Computed values

At the r²SCAN on HSE06 geometries level, Tc on Hf's site in monoclinic HfO2 [P21/c] (charge +1, spin 1, about C1 symmetry) shows a net spin on all the Hf atoms of 0.03 electrons, a net spin on all the O atoms of 0.41 electrons and a net spin on all the Tc atoms of 1.56 electrons.
At the DD-PBE0 on HSE06 geometries level, Si on Hf's site next to Si on Hf's site in HfZrO4 [Pc] (polar orthorhombic phase, Hf and Zr in alternate (001) planes, charge -1, spin 1/2, about C1 symmetry) (remark: this charge is never the stable one) shows a net spin on all the Hf atoms of 0.10 electrons, a net spin on all the O atoms of 0.27 electrons, a net spin on all the Si atoms of 0.00 electrons and a net spin on all the Zr atoms of 0.63 electrons.